First-principles data

Task: estimate the ωB97M-V/C-PCM//B3LYP-D4 result for Si–O bond breaking mediated by two HF in the SiO2 model compound Si(OSiH3)F2-OSiH3 in water (1 M pre-complexed etchant, +3 explicit H2O, associative route) (remark: this method missed its lab check).
Answer: G(reactant complex) − G(separated reactants) at 25 °C 42.7 kJ/mol, ΔG_TS1 relative to the sum of the isolated reactants (Si–F bond making, T = 25 °C) 59.0 kJ/mol, G(first intermediate, adduct) − G(separated reactants) at 25 °C 44.7 kJ/mol, Gibbs energy ΔG of the 2nd intermediate (addition complex) relative to the infinitely separated reactants at 25 °C 47.8 kJ/mol, Gibbs free energy of TS3 (Si-O bond cleavage) relative to the separated reactants at 25 °C 54.4 kJ/mol and G(product complex) − G(separated reactants) at 25 °C 25.9 kJ/mol

Q: What does r²SCAN give for a Ga atom (bonded to 4 O; 3.99 Å from the defect) at an O vacancy (charge +2; the missing O was bonded to 1 Ga and 3 Zn; nearest metals Ga at 2.1 Å, Zn at 2.4 Å, Zn at 2.4 Å, Zn at 2.6 Å and Zn at 2.9 Å) in amorphous In-Ga-Zn-O (In:Ga:Zn = 1:3:6) (remark: not checked against measurements; a learned potential made the glass; includes a lasting rearrangement of the glass; without the cell's charged background, about 0.2 eV higher per unit of positive charge; with the core hole its sign may differ)?
A: The Ga 1s XPS binding energy shift (initial-state approximation) referenced to the mean of all Ga sites in the defect-free film is -0.26 eV and the change in the atom's initial-state Ga 1s binding energy on introducing the defect is 0.04 eV.

Q: What does r2SCAN with semicore states give for an O atom (bonded to 3 In and 1 Zn at 1.94 to 2.27 Å) in amorphous In-Ga-Zn-O (In:Ga:Zn = 4:2:3) (sample 5, generated by quenching, no defect introduced) (remark: such values missed their lab check; a learned potential made the glass)?
A: The ¹⁷O C_Q is -1.82 MHz.

Task: estimate the r2SCAN+rVV10 result for an initially bare amorphous Al2O3 slab with 5.4 O/nm² removed and 2 Cl added in place of each (surface unit cell of 1.11 nm²) (remark: a rebuilt layer, which a real surface needn't reach; one patch of a glass that a learned potential made).
Answer: broken backbonds per supercell 9